Calculated properties

When Sn_{Fe} in cubic BaFeO₃ (site fraction 1/8) is calculated with PBEsol (remark: doubtful), the substitution energy is -0.8 eV.
We ran HSE06 on Al_{Zn} (site 5 of 6) in rhombohedral MgZn₆Te₇ in R3m (site fraction 1/18) (remark: doubtful: it includes the strain energy of another functional's geometry) and found that its substitution energy is 1.6 eV.